amorphous In-Zn mixed oxide with a molar In-to-Zn ratio of 5:1, O atom (bonded to 3 In; to 4 In without the defect; 3.52 Å from the defect) at an O vacancy (charge +2; the missing O was bonded to 3 In; nearest metals In at 1.9 Å, In at 2.1 Å, In at 3.0 Å, In at 3.6 Å and In at 3.7 Å) by LAK on r2SCAN geometries (remark: such values missed their lab check; a learned potential made the glass; includes a lasting rearrangement of the glass) → ¹⁷O quadrupole coupling constant (C_Q) 4.29 MHz
amorphous Ga-Zn mixed oxide with a molar Ga-to-Zn ratio of 2:1, O atom (bonded to 2 Ga and 1 Zn at 1.81 to 1.95 Å), defect-free, quenched sample 6 by HSE06 on r2SCAN geometries (remark: such values missed their lab check; a learned potential made the glass) → ¹⁷O quadrupole coupling constant (C_Q) 5.62 MHz
amorphous In-Zn mixed oxide with a molar In-to-Zn ratio of 1:2, O atom (of a hydroxyl; neighbours In at 2.17 Å (which has 5 O), In at 2.33 Å (6 O), In at 2.34 Å (5 O); H at 0.970 Å; 0.97 Å from the defect) at interstitial H (charge +1; as a hydroxyl; nearest metals In at 2.5 Å, In at 2.5 Å, In at 2.6 Å, In at 2.7 Å and In at 3.5 Å) by DFT (r2SCAN) (remark: such values missed their lab check; a learned potential made the glass; includes a lasting rearrangement of the glass) → ¹⁷O quadrupole coupling constant (C_Q) -5.25 MHz, asymmetry parameter of the nuclear quadrupole interaction 0.27
amorphous In-Ga mixed oxide with a molar In-to-Ga ratio of 1:5, O atom (bonded to 2 In and 2 Ga; 3.66 Å from the defect) at an O vacancy with one H 2.2 Å away (charge -1; as H on metal; the missing O was bonded to 3 Ga; the metals nearest to the vacant site are Ga at 1.5 Å, Ga at 1.6 Å, Ga at 2.2 Å, In at 3.2 Å and Ga at 3.4 Å) by DFT (r2SCAN) (remark: such values missed their lab check; a learned potential made the glass; metals trap two of the electrons, and in HSE06 such forms are almost never as stable as charge +1) → ¹⁷O quadrupole coupling constant (C_Q) -2.05 MHz, asymmetry parameter of the nuclear quadrupole interaction 0.86